Cd₂OS in Cm | SevenNet-l3i5 (machine-learned potential) (remark: without LO-TO splitting) | highest-frequency Γ mode without LO–TO splitting: 399 1/cm